First-principles data

tetragonal Al4InPSb4 (I-4, #82), (100) face, 9.6 Å thick film by r2SCAN meta-GGA => γ_surf 1.01 J/m^2